DFT results

Calculations on V_Sc–Al_Sc in cubic Sc2O3 (space group Ia-3) (defect charge 0, C1 point symmetry) with r2SCAN meta-GGA yield a mean distance from Al to 2 O neighbours (for the defect's Al) of 1.817 Å, a bond length O-O (at the defect) of 1.333 Å and a net spin moment of 1 μB.